* chalcopyrite CdGeAs2 (I-42d), Sn substituting for Ge, 1 in 8: DFT (PBE) (remark: doubtful: it includes the strain energy of another functional's geometry) substitution energy -0.04 eV
* Hf2ZrS6, sheet: DFT (r2SCAN) ionization potential 6.76 eV
* MoW₂O₉ (Cmmm): PET-OMAD-S (machine-learned potential) elastic Debye temperature 587.8 K
* NiAs-type CrTe (P63/mmc), (10-10) surface, 7.1 Å film: DFT (PBEsol) computed band gap 0.00 eV [experiment: bulk CrTe (B8_1 (NiAs type), P63/mmc): band gap = 0 eV (metallic, no gap)]
* Ca₆SiGeN₂ (Fm3̄m): DFT (LDA) computed band gap 0.00 eV
* Si₂CGe (P4̄m2): DFT (PBE) density of states within about 0.4 eV of the Fermi level 0.134 states/eV per atom
* Zr₅Ge₃ (P6₃/mcm): DFT (r2SCAN) density of states within about 0.4 eV of the Fermi level 0.461 states/eV per atom
* Au₂CuSn (P4mm): DFT (r2SCAN) (remark: doubtful: it includes the strain energy of another functional's geometry) energy of formation 0.01 eV per atom
* Ti₂N₂O (Cmc2₁): DFT (LDA) mean electron mass 0.90 electron masses
* fluorite-type BaF₂, Liᵢ⁰ center, fluorine-rich, 24 atoms/cell: WC (remark: doubtful: it includes the strain energy of another functional's geometry) defect formation energy 1.95 eV
* Au (Fm-3m): DFT (PBEsol) density of states within about 0.4 eV of the Fermi level 0.279 states/eV per atom
* austenite (Fe), (110) face, film 9.9 angstroms in thickness: EAM (force field) surface energy 2.38 J/m² [experiment: Fe (γ, Fm-3m): mean surface energy = 2.15 J/m² (high temperature, near melting point)]
* W₃Au (Fm3̄m): AM05 energy of formation 0.55 eV per atom
* zinc-blende CdTe: DFT (PBEsol) energy of formation -0.37 eV per atom [experiment: formation enthalpy = -0.477 eV/atom (298 K)]
* rhombohedral BaTiO3 (R3m), In substituting for Ti, 25% In: DFT (PBE) (remark: doubtful) net spin moment of the cell 0.237 μB, largest spin moment on one atom 0.015 μB
* CdSnAsP (I212121): DFT (LDA) energy of formation -0.08 eV per atom
* layered alpha-LiAlO₂, v_O⁰ center, 28-atom supercell, referenced to the pure elements: DFT (LDA) defect formation energy 7.49 eV
* MgAg (P4/mmm), Au_Ag center, (001)-oriented, in-plane biaxial strain of +1.5%, 1 of 16 sites doped: DFT (PBE) substitution energy -0.77 eV
* TaMoSe₃S, ultrathin sheet: DFT (PBEsol) computed band gap 0.00 eV
* ordered Cd₀.₅Hg₀.₅S (R3m), (112̄0) face, film 8.4 angstroms in thickness: DFT (PBE) ionization potential 5.82 eV
* In₄PAs₂Sb (R3m), Te_Sb center, 1 out of 4: DFT (r2SCAN) (remark: doubtful) substitution energy -0.09 eV
* 4Hc-TaSe₂, ultrathin sheet, 1L nanosheet: DFT (LDA) computed band gap 0.00 eV [experiment: bulk TaSe2 (2H, P63/mmc): band gap = 0 eV (a metal, no gap)]
* KNaSb2O6 (R3): DFT (r2SCAN) mean electron mass 0.43 electron masses
* W5Mo2C7 (Cm), neutral H interstitial, 42-atom cell: DFT (PBE) density of states within about 0.4 eV of the Fermi level 0.153 states/eV per atom